First-principles data

With MACE-MPA-0 (machine-learned potential), we obtain for Li2TiTeO6 (space group Fm-3m) a formation energy of -1.98 eV/atom.
With DFT (r2SCAN), we obtain for Cu2Hg2CdTe5 (space group R3m, no. 160) a cell volume per atom of 30.8 Å3/atom.
Calculations on Sc2SbBi (space group P63/mmc) (+1% biaxial strain in the (0001) plane) with hybrid DFT (HSE06) yield a lowest optical-branch frequency at the BZ center (negative for an imaginary mode) of 57.18 cm^-1.
With RS-DDH, we obtain for In2AlP2As (space group I-4m2) a calculated lowest direct bandgap of 1.446 eV.